Within PBEsol on HSE06 geometries, the lithium–phosphorus complex (Li_{Ga}–P_{N}) in gallium mononitride (GaN) (charge +1, spin 1/2, about C1 symmetry, nucleus: Ga with 4 N at 1.92 to 2.00 Å, 3.03 Å from the atom with the most spin) (remark: this charge is never the stable one) is found to have a C_Q(⁶⁹Ga) of 20.1 MHz and an integrated spin magnetization in the atom's Voronoi volume of 0.003 electrons.